one scandium atom incorporated on the silicon sublattice in the outermost plane of the silicon-terminated (10-12) face of NbSi2 by rev-vdW-DF2 -> signed vertical distance of Sc above the clean slab's top atoms 0.47 angstrom, distance of Sc from the ideal lattice position 0.61 angstrom, nearest Sc–Si separation 2.68 angstrom, nearest Sc–Nb separation 2.84 angstrom, Sc Bader charge 1.02 e, max. host atom displacement 0.13 angstrom
Sc substituting for one Al atom in the first atomic layer of Al-terminated γ-TiAl(110), indices given with respect to the four-atom unit cell by rev-vdW-DF2 -> signed vertical distance of Sc above the clean slab's top atoms 0.40 angstrom, distance of Sc from the ideal lattice position 0.40 angstrom, nearest Sc–Al separation 2.91 angstrom, nearest Sc–Ti separation 3.01 angstrom, Sc Bader charge 1.02 e, max. host atom displacement 0.08 angstrom
single Sc-for-Si substitution 2.3 Å deep in the Mo/Si-terminated (110) slab of tetragonal MoSi2 by rev-vdW-DF2 -> signed vertical distance of Sc above the clean slab's top atoms -2.20 angstrom, distance of Sc from the ideal lattice position 0.10 angstrom, nearest Sc–Si separation 2.66 angstrom, nearest Sc–Mo separation 2.66 angstrom, Sc Bader charge 1.27 e, max. host atom displacement 0.23 angstrom
scandium incorporated at one Al lattice site 2.8 Å beneath the RuAl(100) surface (Al-terminated) by rev-vdW-DF2 -> signed vertical distance of Sc above the clean slab's top atoms -2.82 angstrom, distance of Sc from the ideal lattice position 0.00 angstrom, nearest Sc–Ru separation 2.64 angstrom, nearest Sc–Al separation 2.88 angstrom, Sc Bader charge 1.37 e, max. host atom displacement 0.10 angstrom